{"compound": "perovskite SrTiO3 supercell of 8 formula units with 1 Ti vacancy and 2 O vacancies", "system": "lowest in energy of the arrangements tried, cell shape and volume relaxed", "method": "HSE06 on r²SCAN+rVV10 geometries", "remark": "not checked against measurements", "energy relative to 0.875 perovskite SrTiO3 + 0.125 rock-salt SrO [meV per formula unit]": 318.7}